Simulation summary

CuH4WNS4 (I-4, No. 82) by rVV10 → formation enthalpy -0.50 eV per atom
ordered CsSi0.5Ge0.5H3 (Pm, No. 6) by MACE-MPA-0+D3(BJ) (machine-learned potential) (remark: doubtful: it relaxed to a cell whose proportions differ from the given one's by over 8%) → formation enthalpy -0.24 eV per atom
Pd4CuAuSn4 (C2/m, No. 12) by MACE-MPA-0 (machine-learned potential) → formation enthalpy -0.37 eV per atom
selenium dioxide (Ama2, No. 40) by GGA-PBEsol → formation enthalpy -0.74 eV per atom; vs experiment: SeO2 (P42/mbc): formation enthalpy = -230 kJ/mol (298 K)
Y3CuS6 (P-1) by r2SCAN+D3(BJ)-ATM → formation enthalpy -1.85 eV per atom
BaMg2PtAu (I4mm, No. 107) by r2SCAN+SOC → formation enthalpy -0.72 eV per atom
La2InFeO6 (R-3) by r2SCAN+rVV10 (remark: not the ground state) → formation enthalpy -2.81 eV per atom
ZrZnCu (P-6m2, No. 187) by r²SCAN → formation enthalpy -0.24 eV per atom
ordered SnSe0.5Te0.5 (R-3m, No. 166) by PET-OMAD-S (machine-learned potential) → formation enthalpy -0.37 eV per atom
Fe6Sn3Si2Ge (Immm, No. 71) by HSE06 → formation enthalpy 0.74 eV per atom
KLi2VO4 (I-42m, No. 121) by r2SCAN+rVV10 → formation enthalpy -2.48 eV per atom
MnZnGa (P4/nmm) by GGA-PBEsol → formation enthalpy 0.01 eV per atom
W3Si2 (P4/mbm, No. 127) by PET-MAD-S 1.6 (machine-learned potential) → formation enthalpy 0.03 eV per atom
Hf4GaGeC2 (P-6m2) by rSCAN (remark: doubtful: it includes the strain energy of another functional's geometry) → formation enthalpy -0.91 eV per atom
Ag2HgSiS2Te2 (Fmm2, No. 42) by SOGGA → formation enthalpy -0.15 eV per atom
Ta2HfVN4 (P4mm) by r2SCAN+rVV10 → formation enthalpy -1.33 eV per atom
HfZrCuZn (P4mm) by LDA (remark: doubtful: it includes the strain energy of another functional's geometry) → formation enthalpy -0.17 eV per atom
B2PAs (I-42d, No. 122) by RPA@r2SCAN → formation enthalpy -0.33 eV per atom
TaNbInC (P-3m1, No. 164) by HSE06 → formation enthalpy -0.55 eV per atom
Ti2Pt2Cu2InAl (P-4m2) by vdW-DF2 → formation enthalpy -0.53 eV per atom
Ag2CuIn (P4/mmm, No. 123) by LDA → formation enthalpy 0.01 eV per atom
HfSi3CGe3 (Pmm2, No. 25) by r²SCAN → formation enthalpy 0.07 eV per atom
ordered Hg0.6Zn0.4Te (R3m, No. 160) by LDA (remark: doubtful: it includes the strain energy of another functional's geometry) → formation enthalpy -0.21 eV per atom
CuSi2 (Fm-3m) by OFR2 → formation enthalpy 0.22 eV per atom